DFT results

DFT (LDA) run on orthorhombic Lu4PdGe8 (space group Pmm2, no. 25), at 10 GPa finished: calculated bandgap energy = 0.00 eV
DFT-PBEsol run on rhombohedral HgB2TiO6 (space group R-3, no. 148), +1.5% biaxial strain in the (0001) plane finished: ε⊥ (normal to the (0001) plane) = -1.980 %
r2SCAN+D3(BJ) run on HfTe2 (space group P63/mmc) finished: D(E) averaged from about 0.2 eV below to about 0.2 eV above EF = 0.177 states/eV per atom, isotropic shear modulus μ (Hill approximation) = 17.28 GPa, E_Hill = 43.70 GPa, total energy relative to the octahedrally coordinated 1T polytype = 150.1 meV per atom, Poisson's ratio (Voigt–Reuss–Hill average) = 0.264
DFT-PBEsol run on tetragonal Sr3Ru2O7 (space group I4/mmm, no. 139), -3% uniaxial strain along [110] finished: a = 3.836 Å, c = 20.74 Å, density = 6.281 g/cm3, mean nearest-neighbour distance = 2.096 Å, shortest O–neighbor distance in the first coordination shell = 1.918 Å, distance from oxygen to the furthest atom in its first coordination sphere = 2.048 Å [experimental value: unstrained Sr3Ru2O7 (body-centred tetragonal, n=2 Ruddlesden-Popper, I4/mmm): a = 3.89, c = 20.732 Å (single crystal)]